1. rhombohedral Sc4InN5 (R-3m), neutral V_N center (site 3 of 3), 30-atom supercell, referenced to the pure elements: PET-OMat-S (machine-learned potential) defect formation energy 3.72 eV
2. monoclinic InGaSe2 (Cm), sheet, 4L: rVV10 (remark: doubtful) electron affinity (EA) 4.55 eV